First-principles data

When a Zn atom (bonded to 4 O; 2.31 Å from the defect) at an O vacancy holding one H (charge +1; as H on metal; the missing O was bonded to 4 Zn; nearest metals Zn at 1.9 Å, Zn at 2.0 Å, Zn at 2.2 Å, Zn at 2.3 Å and Zn at 2.7 Å) in a-InZnO (In:Zn = 1:5) is calculated with HSE06 on r2SCAN geometries (remark: such values missed their lab check; a learned potential made the glass; the sign means little, as η is near 1), the C_Q(⁶⁷Zn) is -28.3 MHz.